- inverse spinel MgGa2O4 in Imma: GGA-PBEsol formation energy from the elements -2.26 eV atom⁻¹
- NaBBr4 in Cmcm: GGA-PBEsol formation energy from the elements -0.97 eV atom⁻¹
- Au2Cu2InSn in I4mm: GGA-PBE formation energy from the elements -0.08 eV atom⁻¹
- Zn2STe in P3m1, P3m1 ordering, 38% unlike pairs: GGA-PBE formation energy from the elements -0.57 eV atom⁻¹
- PtCu in Amm2: DFT-LDA formation energy from the elements 0.13 eV atom⁻¹
- PtPdGeSi in P21/m: GGA-PBE formation energy from the elements -0.53 eV atom⁻¹
- Al3As2Sb in I-4m2: PET-OMAD-S (machine-learned potential) formation energy from the elements -0.30 eV atom⁻¹
- Ba3VO5 in I4/mcm: r²SCAN formation energy from the elements -2.95 eV atom⁻¹
- MoPtSi in F-43m: MACE-MPA-0 (machine-learned potential) formation energy from the elements -0.01 eV atom⁻¹
- Y3ScCu4 in Im-3m: PET-OMat-S (machine-learned potential) formation energy from the elements -0.24 eV atom⁻¹
- Sr2ScNbO6 in Amm2: revPBE (remark: doubtful: it includes the strain energy of another functional's geometry) formation energy from the elements -2.90 eV atom⁻¹
- PbAl2ZrO6 in R32: DFT-LDA formation energy from the elements -3.00 eV atom⁻¹
- KSe3I in R3m: PBE+D4 (remark: doubtful: it includes the strain energy of another functional's geometry) formation energy from the elements -0.34 eV atom⁻¹
- Cd3ZnS2Se2 in Pm: PET-OMat-S (machine-learned potential) formation energy from the elements -0.64 eV atom⁻¹
- Co3PdGeSi3 in R3: SevenNet-l3i5 (machine-learned potential) formation energy from the elements -0.45 eV atom⁻¹
- HgZn3Se4 in Cm: MACE-MPA-0 (machine-learned potential) formation energy from the elements -0.58 eV atom⁻¹
- MnFe7B4 in Cmm2: PET-OMat-S (machine-learned potential) formation energy from the elements -0.31 eV atom⁻¹
- RbKS3 in Cmc21: MACE-MPA-0 (machine-learned potential) formation energy from the elements -0.81 eV atom⁻¹
- ZrPt3Se8 in C2/m: PBE+D3(BJ) formation energy from the elements -0.56 eV atom⁻¹
- W2MoO9 in Cmmm: r²SCAN (remark: doubtful: it includes the strain energy of another functional's geometry) formation energy from the elements -2.15 eV atom⁻¹
- In2GaSe3 in C2/m: PET-OMat-S+D3(BJ) (machine-learned potential) formation energy from the elements -0.48 eV atom⁻¹
- CdAl2SnO6 in P-3m1: PBE+D3(BJ) formation energy from the elements -2.07 eV atom⁻¹
- TaW2Nb2 in I4/mmm: MACE-MPA-0 (machine-learned potential) formation energy from the elements -0.08 eV atom⁻¹
- In3AuP4 in Pmmm: RPBE formation energy from the elements 0.28 eV atom⁻¹